Calculated properties

tetragonal Hg1 Pd2 Rb1 Tl1 (I-4m2); DFT (r2SCAN); shear modulus: 13 GPa; elastic modulus: 36 GPa
monoclinic Fe2 O5 V1 (C2/c); r²SCAN+U; maximum altermagnetic spin splitting: 0.46 eV; average altermagnetic spin splitting: 0.163 eV
monoclinic Hg1 Ho3 (P21/m); DFT (r2SCAN); density ρ: 10.29 g/cm³; N(EF): 0.98 per eV per atom
CsMnCrTe2 (Cccm); DFT (r2SCAN); atomic volume: 32 Å3/atom